Calculations on substitutional sodium on the silver site in chalcopyrite silver aluminium telluride (1/8 substitution) with MACE-MPA-0+D3(BJ) (machine-learned potential) yield a ΔE_sub of -1.17 eV.

Calculations on a (001)-oriented surface of cubic americium phosphide (AmP) (space group Fm3̄m, No. 225) (t_film = 11.2 Å) with r2SCAN meta-GGA yield a surface energy of 0.82 J/m².

Calculations on the (001) surface of La2IrRhB2N2 (space group P-4m2) (7.5 Å film) with DFT (PBEsol) yield a density of electronic states g(E) within roughly 0.2 eV on either side of the Fermi level of 0.315 states/eV per atom.

Calculations on substitutional tin on the arsenic site in trigonal UCu₂As₂ (space group P3̄m1, No. 164) (1/18 substitution) with PBEsol+SOC yield a density of electronic states g(E) within roughly 0.4 eV on either side of the Fermi level of 0.997 states/eV per atom, a total spin moment per cell of 14.66 μ_B, a maximum spin magnetic moment on a single atom of 1.657 μ_B and a largest magnitude of the atomic orbital moment μL of 2.278 μ_B.

With r2SCAN meta-GGA, we obtain for a (110)-oriented cubic MnAu₂Zn surface (space group Fm3̄m, No. 225) (t_film = 4.4 Å) a total magnetic moment per atom of 1.15 Bohr magnetons per atom.

With DFT-LDA, we obtain for a neutral tin-site vacancy in orthorhombic SnSi₄C (space group Imm2, No. 44) (pure-element reservoirs, 30-atom supercell) (remark: doubtful: it includes the strain energy of another functional's geometry) a defect formation energy of 1.28 eV.

With HSE06 hybrid DFT, we obtain for the (0001) surface of TaSn2 (space group P6222) (9.8 Å film) an E_vac − EF of 4.31 eV.

Calculations on orthorhombic NiPtAl₂O₈ (space group Pmmm, No. 47) with DFT-LDA (remark: doubtful: it includes the strain energy of another functional's geometry) yield a ΔEf of -1.77 eV/atom.

With r2SCAN meta-GGA, we obtain for a neutral P vacancy (site 2 of 4) in GaAlB2P4 (space group Pm) (64-atom cell) an average displacement of first-nearest-neighbor atoms away from the defect site of 0.191 angstrom and a max. displacement of host atoms of 0.447 angstrom.

With r2SCAN meta-GGA, we obtain for a (100)-oriented tetragonal CaNiSi₃ surface (space group I4mm, No. 107) (t_film = 6.1 Å) an average nearest-neighbor distance ⟨dNN⟩ of 2.423 angstrom, a film thickness t from the outermost nuclear positions of 4.186 angstrom and a minimum nearest-neighbour distance of 2.215 angstrom.

Calculations on orthorhombic Zr₃TiNi₈ (space group Immm, No. 71) with EAM (force field) (remark: doubtful: it relaxed to a cell whose proportions differ from the given one's by over 8%) yield an aggregate shear-wave velocity VS of 2.417 km/s and a Debye temperature from elastic constants of 339.1 K.

With PET-OMat-S (machine-learned potential), we obtain for a neutral Ta vacancy (site 3 of 7) in Ta7WC4 (space group Pm) (24-atom cell, from the pure elements) a defect formation energy of 4.50 eV.

With r²SCAN+rVV10, we obtain for the (010) surface of FePd3Cu (space group Cmcm) (8.9 Å film) a theoretical bandgap energy of 0.00 eV.

Calculations on a (010)-oriented monoclinic AlCu surface (space group P2₁/m, No. 11) (t_film = 10.0 Å) with r2SCAN meta-GGA yield an E_vac − EF of 4.72 eV.

Calculations on orthorhombic Mg₆Sc₁₁MnSi₁₂ (space group Amm2, No. 38) with DFT-LDA yield a density of electronic states g(E) within roughly 0.4 eV on either side of the Fermi level of 0.436 states/eV per atom, a spin polarisation in the vicinity of the Fermi level of 6.88 % and a maximum spin magnetic moment on a single atom of 3.879 μ_B.

Calculations on a (110)-oriented tetragonal Hf₂RhZn surface (space group P4/mmm, No. 123) (t_film = 4.6 Å) with r²SCAN+rVV10+SOC (remark: doubtful) yield a density of electronic states g(E) within roughly 0.2 eV on either side of the Fermi level of 1.188 states/eV per atom.

With SOGGA, we obtain for tetragonal Pd₂AuCu₃ (space group P4/mmm, No. 123) (remark: doubtful: it includes the strain energy of another functional's geometry) a ΔEf of -0.11 eV/atom.

With DFT (PBEsol), we obtain for monoclinic InAl₂P₃ (space group Cc, No. 9) a direction-averaged hole mass mh (harmonic mean) of 0.298 mₑ, a Hill shear modulus of 40.91 GPa, a Young's modulus E in the Hill approximation of 104.8 GPa, a Poisson's ratio (Hill) of 0.281, a Vickers hardness HV from an empirical formula of 6.177 GPa and a longitudinal sound speed in the polycrystalline material of 6.380 km/s.

Calculations on a (110)-oriented cubic NbRuNiAl surface (space group F4̄3m, No. 216) (t_film = 8.6 Å) with PET-OMat-S (machine-learned potential) yield a surface energy of 1.83 J/m².

With HSE06 hybrid DFT, we obtain for substitutional antimony on the cadmium site in chalcopyrite cadmium silicon phosphide (1/8 substitution) a theoretical occupied-unoccupied gap of 0.000 eV.

Calculations on a neutral palladium-on-rhodium antisite in rhombohedral Sc₄Rh₂PdZn (space group R3̄m, No. 166) (32-atom simulation cell) with r²SCAN+SOC yield a density of electronic states g(E) within roughly 0.4 eV on either side of the Fermi level of 0.559 states/eV per atom.

With r2SCAN meta-GGA, we obtain for a neutral gold-on-palladium antisite (4-fold site) in tetragonal Ba₂Pd₃AuSn₄ (space group P4̄m2, No. 115) (pure-element reservoirs, 30-atom supercell) a defect formation energy of 0.19 eV.

Calculations on a (010)-oriented surface of monoclinic yttrium sesquiselenide (Y₂Se₃) (space group C2/c, No. 15) (t_film = 12.0 Å) with DFT (PBEsol) yield a conduction band minimum below the vacuum level of 3.72 eV.

Calculations on monoclinic ScBiSb₂Te₆ (space group Cm, No. 8) with HSE06+D3(BJ) yield a theoretical widest gap in the density of states around EF of 0.846 eV and a theoretical occupied-unoccupied gap of 0.846 eV.